Simulation summary

crystal; space group; functional; cell volume per atom [Å³/atom]
CuFe2V3O12; P-1; r2SCAN+U; 12.9